- β-Si3N4(0001) terminated with 6.0 NH2 and 6.0 NH groups per nm², reaction N-H* + SiHMe3 → N-SiMe3* + H2 (first ligand exchange), cell area 1.50 nm²: HSE06-D3(BJ)//r2SCAN+rVV10 lowest unoccupied eigenvalue of the final-state slab (E_vac = 0, any gas-phase product removed) -0.81 eV
- α-cristobalite SiO2(101) with 4.9 single silanols per nm², reaction O-WF5* + Me2NNH2 → O-WF4(NHNMe2)* + HF (co-reactant's ligand exchange; following O-H* + WF6 → O-WF5* + HF; the grafted W is bonded to one O of the surface), 1.63 nm² cell: HSE06-D3(BJ)//r2SCAN+rVV10 lowest unoccupied eigenvalue of the final-state slab (E_vac = 0, any gas-phase product removed) -3.76 eV
- hydroxylated Al2O3(0001) of the α phase, with 15.3 bridging OH groups per nm², reaction O-H* + O-Zn(OH)* → (O)2Zn* + H2O (condensation; following O-H* + ZnMe2 → O-ZnMe* + CH4 and then O-ZnMe* + H2O → O-Zn(OH)* + CH4; the grafted Zn is bonded to one O and two OH of the surface), cell area 1.37 nm²: HSE06-D3(BJ)//r2SCAN+rVV10 lowest unoccupied eigenvalue of the final-state slab (E_vac = 0, any gas-phase product removed) -2.75 eV
- Si(100)-(2×1), with one H on each dimer atom, reaction Si-H* + SiH2Me2 → Si-SiHMe2* + H2 (ligand exchange on a hydrogen-ended surface), 1.18 nm² cell: HSE06-D3(BJ)//r2SCAN+rVV10 (remark: its k-points omit Γ, so the gap may be too wide) lowest unoccupied eigenvalue of the final-state slab (E_vac = 0, any gas-phase product removed) -3.09 eV
- H-terminated Ge(111) (one H per surface Ge atom), etch step (*Ge)GeH2(OH) + HCl(g) → *GeH + GeH2Cl(OH)(g) (HCl breaking the last Ge-Ge back bond), cell area 1.25 nm²: r2SCAN+rVV10 (remark: its k-points omit Γ, so the gap may be too wide) lowest unoccupied eigenvalue of the reacted slab, referenced to the vacuum level, with no gas-phase products present -3.20 eV